First-principles data

[transition-state theory on HSE06-D3(BJ)//r2SCAN+rVV10] clean silicon (001) surface with a 2×1 reconstruction, reaction H2O(g) → OH* + H* (dissociative adsorption) at the two atoms of one dimer (bare Ge and bare Ge), periodic surface cell, 2.36 nm² (remark: r2SCAN+rVV10 missed its lab check on barriers): common logarithm of the barrier-crossing frequency per free site, in s⁻¹, from the gas at 1 Torr and 400 °C = 0.0, common logarithm of the barrier-crossing frequency per free site, in s⁻¹, from the gas at 1 Torr and 600 °C = 0.6, common logarithm of the barrier-crossing frequency per free site, in s⁻¹, from the gas at 1 Torr and 800 °C = 1.0, common logarithm of the barrier-crossing frequency per free site, in s⁻¹, from the gas at 1 Torr and 1000 °C = 1.3
[r2SCAN with HSE06 band edges + a polaron self-interaction correction] HfZrO4 in P2_1, Hf-site C (C_Hf), ordered alloy, under the most favorable growth conditions for the defect, Δμ_C = -1.89 eV and Δμ_Hf = -9.21 eV relative to the elemental phases (remark: not checked against measurements): defect formation energy at the valence band maximum (q = +1) = 1.04 eV
[DD-PBE0 on HSE06 geometries] baddeleyite-type HfO2, Hf-site Cu (Cu_Hf), q = -1, S = 1, approximate C1 symmetry (remark: the ground state is unsure): combined contribution of all copper atoms to the net spin magnetisation = 1.02 electrons, combined contribution of all hafnium atoms to the net spin magnetisation = 0.01 electrons, combined contribution of all oxygen atoms to the net spin magnetisation = 0.98 electrons
[LAK on r2SCAN geometries] a-Ga-Zn-O (cation ratio Ga:Zn = 1:2), O atom (bonded to 1 Ga and 3 Zn; 3.08 Å from the defect) at interstitial H (charge -1; as H on metal; nearest metals Zn at 1.6 Å, Zn at 1.8 Å, Zn at 2.8 Å, Zn at 3.2 Å and Ga at 3.3 Å) (remark: such values missed their lab check; a learned potential made the glass; usually not the lowest form at this charge; includes a lasting rearrangement of the glass): ¹⁷O quadrupole coupling constant (C_Q) = -2.99 MHz
[RPBE-D3//r2SCAN+rVV10] hydroxylated α-Al2O3(0001) (15.3 bridging OH per nm²) with adsorbed HNO3, adsorbed as the whole molecule, 0.73 per square nanometre (remark: not checked against measurements): adsorption energy (negative if bound) = -0.91 eV
[r2SCAN with HSE06 band edges] anatase TiO2 in I41/amd, interstitial Zn, in the growth that favours it most, with chemical potentials relative to the elements of 0 eV for Zn (remark: a lower state may be missing; not checked against measurements): defect formation energy at the valence band maximum (q = +2) = -5.69 eV, formation energy for E_F in the middle of the band gap = -2.06 eV
[HSE06] orthorhombic Sb2Se3 in Pnma, Se-site H (H_Se), at the 4c position, 3 × Sb at ⟨d⟩ = 2.87 Å: shortest H–Sb bond length, q = +1 = 1.75 Å, H displacement from the ideal lattice site, charge state +1 = 0.90 Å, shortest H–Sb bond length, q = -1 = 1.73 Å, H displacement from the ideal lattice site, charge state -1 = 1.21 Å
[a collision-limit estimate on r2SCAN-D4//PBE0-D3(BJ)] gas-phase reaction SiCl2(OiPr)2 → SiCl2(OiPr) + OiPr (remark: not checked against measurements): log10 of an upper bound on the high-pressure rate constant in s⁻¹ at 200 °C = -31.2, log10 of an upper bound on the high-pressure rate constant in s⁻¹ at 300 °C = -22.1, log10 of an upper bound on the high-pressure rate constant in s⁻¹ at 400 °C = -15.6